Sc₂NiRh in P4/mmm, #123 was studied in r2SCAN, where its Sc-3d N(EF) per eV per Sc atom equals 0.40, its Ni-3d N(EF) per eV per Ni atom equals 0.53 and its Rh-4d N(EF) per eV per Rh atom equals 0.30. Pd₂Ag₂Ga₇ in C2/m, #12 was studied in r2SCAN, where its Pd-4d N(EF) per eV per Pd atom equals 0.20, its Ag-4d N(EF) per eV per Ag atom equals 0.056, its Ga-4s N(EF) per eV per Ga atom equals 0.11 and its Ga-4p N(EF) per eV per Ga atom equals 0.21. Within r2SCAN, Pd3CuZn12 in P4/mmm is found to have a Pd-4d N(EF) per eV per Pd atom of 0.15, a Cu-3d N(EF) per eV per Cu atom of 0.064 and a Zn-3d N(EF) per eV per Zn atom of 0.007. Within r2SCAN, Mn₃Ta₂S₈ in Pbam, #55 is found to have a Mn-3d N(EF) per eV per Mn atom of 0.25, a Ta-5d N(EF) per eV per Ta atom of 0.58 and a S-3p N(EF) per eV per S atom of 0.069. Within r2SCAN, cubic Laves phase YbIr₂ is found to have an Yb-5d N(EF) per eV per Yb atom of 0.16, an Yb-4f N(EF) per eV per Yb atom of 3.38 and an Ir-5d N(EF) per eV per Ir atom of 1.11. SrCu₃Rh₄O₁₂ in Im3̄, #204 was studied in r2SCAN+U, where its Sr-4d N(EF) per eV per Sr atom equals 0.054, its Cu-3d N(EF) per eV per Cu atom equals 0.072, its Rh-4d N(EF) per eV per Rh atom equals 0.79 and its O-2p N(EF) per eV per O atom equals 0.29. La6Sn2C in Fm-3m was studied in r2SCAN, where its La-5d N(EF) per eV per La atom equals 0.79, its La-4f N(EF) per eV per La atom equals 0.11, its Sn-5s N(EF) per eV per Sn atom equals 0.009, its Sn-5p N(EF) per eV per Sn atom equals 0.26 and its C-2p N(EF) per eV per C atom equals 0.081. Within r2SCAN, NaLiSn₂S₄ in Fmm2, #42 is found to have a Sn-5s N(EF) per eV per Sn atom of 0.15, a Sn-5p N(EF) per eV per Sn atom of 0.11 and a S-3p N(EF) per eV per S atom of 0.12.